Computed values

FeLiN (Pmn2_1); DFT-PBEsol; cell volume per atom: 9.3 Å3/atom
Ge3Si6C (R3m); SevenNet-l3i5 (machine-learned potential); cell volume per atom: 19.2 Å3/atom
Al3Cu2 (Fmmm); hybrid DFT (HSE06); cell volume per atom: 14.2 Å3/atom
Sc2SbAsS6 (Pm); PET-MAD-S 1.6+D3(BJ) (machine-learned potential); cell volume per atom: 22.3 Å3/atom